- wurtzite beryllium oxide, B incorporated on the O sublattice (B_O), net charge -3 e: hybrid DFT (HSE06) 6th shortest B–Be interatomic distance 1.97 Å, spring constant along the line from boron to the 6th closest beryllium atom 1.3 eV/Å²